formula, case, method, remark, result
gaseous GaCl(NMe3), name: chloro(trimethylamine)gallium, G0W0@ωB97X-D3(BJ)//ωB97X-D3(BJ), not checked against measurements, "binding energy of occupied level 2 (counted from the highest, with levels of like energy grouped) 10.1 eV; binding energy of occupied level 3 (counted from the highest, with levels of like energy grouped) 10.5 eV; binding energy of occupied level 4 (counted from the highest, with levels of like energy grouped) 10.6 eV; binding energy of occupied level 5 (counted from the highest, with levels of like energy grouped) 13.2 eV; binding energy of occupied level 6 (counted from the highest, with levels of like energy grouped) 13.6 eV; binding energy of occupied level 7 (counted from the highest, with levels of like energy grouped) 13.9 eV"
gaseous In(SiH3), name: (silyl)indium, G0W0@ωB97X-D3(BJ)//ωB97X-D3(BJ), not checked against measurements, "binding energy of occupied level 2 (counted from the highest, with levels of like energy grouped) 11.8 eV; binding energy of occupied level 3 (counted from the highest, with levels of like energy grouped) 12.1 eV; binding energy of occupied level 4 (counted from the highest, with levels of like energy grouped) 17.0 eV; binding energy of occupied level 5 (counted from the highest, with levels of like energy grouped) 24.5 eV"
gaseous AlCl2(OPh), name: dichloro(phenoxo)aluminium, G0W0@ωB97X-D3(BJ)//ωB97X-D3(BJ), not checked against measurements, "binding energy of occupied level 2 (counted from the highest, with levels of like energy grouped) 9.4 eV; binding energy of occupied level 3 (counted from the highest, with levels of like energy grouped) 11.6 eV; binding energy of occupied level 4 (counted from the highest, with levels of like energy grouped) 12.3 eV; binding energy of occupied level 5 (counted from the highest, with levels of like energy grouped) 12.5 eV; binding energy of occupied level 6 (counted from the highest, with levels of like energy grouped) 12.7 eV; binding energy of occupied level 7 (counted from the highest, with levels of like energy grouped) 13.0 eV"
gaseous MgCl(OtBu), name: (tert-butoxo)chloromagnesium, G0W0@ωB97X-D3(BJ)//ωB97X-D3(BJ), not checked against measurements, "binding energy of occupied level 2 (counted from the highest, with levels of like energy grouped) 11.6 eV; binding energy of occupied level 3 (counted from the highest, with levels of like energy grouped) 12.4 eV; binding energy of occupied level 4 (counted from the highest, with levels of like energy grouped) 12.6 eV; binding energy of occupied level 5 (counted from the highest, with levels of like energy grouped) 13.1 eV; binding energy of occupied level 6 (counted from the highest, with levels of like energy grouped) 13.3 eV; binding energy of occupied level 7 (counted from the highest, with levels of like energy grouped) 13.9 eV"
gaseous AlH2(NHtBu), name: (tert-butylamido)dihydridoaluminium, G0W0@ωB97X-D3(BJ)//ωB97X-D3(BJ), not checked against measurements, "binding energy of occupied level 2 (counted from the highest, with levels of like energy grouped) 11.1 eV; binding energy of occupied level 3 (counted from the highest, with levels of like energy grouped) 11.5 eV; binding energy of occupied level 4 (counted from the highest, with levels of like energy grouped) 12.3 eV; binding energy of occupied level 5 (counted from the highest, with levels of like energy grouped) 13.2 eV; binding energy of occupied level 6 (counted from the highest, with levels of like energy grouped) 13.3 eV; binding energy of occupied level 7 (counted from the highest, with levels of like energy grouped) 13.6 eV"